When a (11-20)-oriented rhombohedral dilead trioxide surface (space group R-3) (11.5 Å film) is calculated with DFT-PBEsol, the ⟨dNN⟩ is 2.185 angstrom, the separation of the film's two opposite outermost atomic planes is 10.41 angstrom and the minimum interatomic distance is 2.117 angstrom.

When tetragonal V2Mn3Al (space group P4/mmm) is calculated with DFT (r2SCAN) (remark: doubtful), the ΔHf is -0.30 eV per atom.

When Se substituting for P (next to 3 Al and 1 In) in InAl2P2Sb (space group Cm) (1 in 12) is calculated with DFT (r2SCAN), the computed maximum gap around the Fermi energy is 1.379 eV and the computed electronic gap between occupied and empty levels is 0.000 eV.

We ran r2SCAN+SOC on a (001)-oriented monoclinic CsVS2 surface (space group C2/c) (10.3 Å film) and found that its net magnetic moment μ is 0.38 μB/atom.

We ran DFT-PBEsol on a mercury atom occupying an aluminum lattice site (HgAl) (site 1 of 2) in monoclinic Ga3Al2N4P (space group Cm) (1 in 6) (remark: doubtful) and found that its M_tot per cell is 0.332 μB and its max. atomic spin moment ms is 0.062 μB.

We ran PET-OMat-S (machine-learned potential) on monoclinic WNi3Ru (space group Cm) and found that its bulk modulus K is 241 GPa.

We ran AM05 on a (11-20)-oriented rhombohedral MgTi2C surface (space group R-3m) (6.1 Å film) and found that its average DOS within approximately ±0.2 eV of the Fermi level is 1.017 states/eV per atom.

When a (110)-oriented monoclinic molybdenum diarsenide surface (space group C2/m) (12.1 Å film) is calculated with DFT (LDA) (remark: doubtful: it includes the strain energy of another functional's geometry), the specific surface energy is 1.41 J/m^2.

We ran PBEsol+DMFT on a neutral F vacancy in TlCrF6 (space group R-3) (32-atom cell) and found that its largest persistent d-electron local moment in the paramagnet is 2.952 μB and its largest instantaneous d-electron local moment is 3.044 μB.

When h-tungstia (space group P63/mcm) is calculated with hybrid DFT (HSE06), the computed maximum gap around the Fermi energy is 2.355 eV and the computed electronic gap between occupied and empty levels is 2.355 eV. Experimentally, WO3 (phase not stated) has a band gap of 2.8 eV (orthorhombic).

We ran MN15-L on a neutral Bi vacancy in Sc2BiTe (space group R-3m) (28-atom cell) and found that its average DOS within approximately ±0.4 eV of the Fermi level is 0.569 states/eV per atom.

When monoclinic Pt3S4Te2 (space group C2/m) is calculated with SCAN+rVV10, the computed maximum gap around the Fermi energy is 0.242 eV and the computed electronic gap between occupied and empty levels is 0.242 eV.

When Al2SbP (space group I-42d) is calculated with HSE12s (remark: doubtful: it includes the strain energy of another functional's geometry), the mixing enthalpy with respect to P42/mnm AlP and P42/mnm AlSb is 76.81 meV atom⁻¹.

When the (100) surface of RuRh8 (space group I4/mmm) (4.0 Å film) is calculated with DFT (r2SCAN), the specific surface energy is 2.57 J/m^2.

When an antimony atom occupying a germanium lattice site (SbGe) in A15 Cr3Ge (1 in 8) is calculated with OFR2, the average DOS within approximately ±0.4 eV of the Fermi level is 0.797 states/eV per atom.

We ran DFT-PBEsol on neutral antisite silicon on the ruthenium sublattice (SiRu) in tetragonal CaRuIrSi2 (space group I-4m2) (25-atom cell, from the pure elements) and found that its defect formation energy is 1.73 eV.

We ran DFT-PBEsol on tetragonal W3Si4 (space group I4/mmm) and found that its ΔHf is -0.39 eV per atom.

When a (10-10)-oriented hexagonal Ti5In surface (space group P-62m) (17.5 Å film) is calculated with BEEF-vdW, the work function is 3.33 eV.

We ran mTASK on a manganese atom occupying a copper lattice site (MnCu) in tetragonal AgCu2PSe4 (space group I-42m) (1 in 8) (remark: doubtful: the moment doesn't fit the electron count, so bands are partly filled on this k-mesh) and found that its M_tot per cell is 4.367 μB and its max. atomic spin moment ms is 4.487 μB.

When rhombohedral Ca4PdO6 (space group R-3c) is calculated with hybrid DFT (HSE06), the a-axis lattice constant is 9.282 angstrom and the unit-cell parameter c is 11.18 angstrom.

We ran MVS on tetragonal Ru2PtGa3 (space group P4/mmm) and found that its average DOS within approximately ±0.4 eV of the Fermi level is 0.421 states/eV per atom.

We ran r2SCAN+D3(BJ) on P substituting for S in Sn3S2Se4 (space group P-3m1) (12.5% P) and found that its M_tot per cell is 1 μB and its max. atomic spin moment ms is 0.275 μB.

We ran HSEsol on a (100)-oriented tetragonal FeRhCu2 surface (space group I-4m2) (3.7 Å film) and found that its work function is 4.60 eV.

When the (100) surface of YMnPdSi2 (space group I-4m2) (6.0 Å film) is calculated with DFT (r2SCAN), the specific surface energy is 1.37 J/m^2.